Simulation summary

Task: estimate the RPBE ΔSCF on r²SCAN+rVV10 geometries result for a surface Ta atom (bonded to 5 N, and to O of the adsorbate; 0.5 Å below the adsorbate-free surface's top heavy atom) beside reacted acetic acid (split into C2H3O (on Ta) and OH (on Ta)) on TaN(100) (cubic, clean, distorted) (coverage 0.65 per nm²) (remark: its lab check passed, but had no case like this; the thin slab distorts; the surface is metastable, as it has a lower form; the slab is probably too thin, so it may be 0.4 eV off; other products may be lower).
Answer: XPS chemical shift of Ta 4f7/2 from the substrate component 0.31 eV